Simulation summary

| Crystal | Symmetry | System | Functional | Result |
|---|---|---|---|---|
| zinc telluride (ZnTe) | - | start: HSE06 | G₀W₀@HSE06 | minimum direct gap minus fundamental gap (G0W0 on HSE06) 0.00 eV |
| orthorhombic K2PtS2 | Immm | temperature: 600, bands: hse06, carriers: electrons, doping: 19 | derived from AMSET without the carriers' screening of phonons (r2SCAN's bands fitted to HSE06's, with spin-orbit coupling), and from the phonons' Boltzmann equation (r2SCAN+rVV10) | peak n-type ZT at 600 K with the lattice thermal conductivity scaled from 300 K 0.308 |
| orthorhombic SnVO4 | Cmmm | - | r2SCAN+U with the gap of HSE06, with independent particles | imaginary refractive index k of the film at 365 nm 0.10; refractive index n of the film at 365 nm 2.48 |
| monoclinic Ba2Cu3VS6 | C2/c | - | r2SCAN+rVV10 | bulk modulus K 47 GPa |